DFT results

Within HSE06+D3(BJ), La<sub>3</sub>N<sub>2</sub> [R-3m] is found to have a heat of formation of -1.23 eV per atom.
RbBrF<sub>2</sub> [P6<sub>3</sub>/mmc] (+0.75% shear strain between [0001] and [1-100]) was studied in r²SCAN, where its average distance from each atom to its closest neighbor equals 2.190 Å, its min. Br–1NN distance equals 1.977 Å and its largest Br–ligand distance in the first coordination shell equals 1.977 Å.
SnNi<sub>6</sub>Ta [P4/mmm] (+2% biaxial strain in the (110) plane) was studied in r2SCAN+rVV10, where its mean atomic volume equals 12.5 A^3/atom.
Within r2SCAN+D3(BJ), SnAlZn<sub>2</sub>Ba [Fmm2] is found to have a mean atomic volume of 23.6 A^3/atom.
Within LDA, Cu<sub>2</sub>ScCaGe<sub>2</sub> [P-3m1] is found to have a DOS near E<sub>F</sub> (about ±0.2 eV) of 0.387 states/eV per atom.
Al<sub>2</sub>Au<sub>2</sub>SSe<sub>3</sub> [C2] was studied in LDA (remark: doubtful: it includes the strain energy of another functional's geometry), where its heat of formation equals -0.48 eV per atom.
Within PBEsol, VNb3CN3 [P3m1] is found to have a B<sub>0</sub> of 323 GPa.
Within HSE06+BSE, MgPb<sub>2</sub>N<sub>6</sub>C<sub>6</sub>O<sub>6</sub> [R-3] is found to have an electron–hole binding energy of the lowest direct excitonic state of 0.762 eV, an energy of the first bright exciton of 4.383 eV and a n(589 nm) with excitonic effects of 2.281.